{"compound": "CsK2Bi", "space_group": "Fm-3m", "method": "TM", "computed lowest direct bandgap [eV]": 0.673}